NiSbAs (space group Pmn2$_1$)
functional: HSE06
volume: 18.3 A^3/atom

Sn$_2$Na$_5$ (space group R-3m)
functional: LDA
ΔH$_f$: -0.18 eV per atom

zinc-blende AlP (space group F-43m)
functional: r2SCAN
volume: 20.5 A^3/atom

AlCuNb$_2$ (space group I4/mmm)
functional: PBEsol
single-crystal elastic constant C13: 148.8 GPa
single-crystal elastic constant C33: 195.3 GPa
single-crystal elastic constant C44: 124.9 GPa
Drude ħω_p (rms average over x, y and z): 5.369 eV
free-carrier plasma energy in the ab plane: 6.224 eV
intraband plasma energy for polarisation parallel to the c axis: 3.003 eV